ZnPb4SSe4 (Imm2) / PET-MAD-S 1.6 (machine-learned potential) (remark: without LO-TO splitting) / ω_max(Γ): 196 cm⁻¹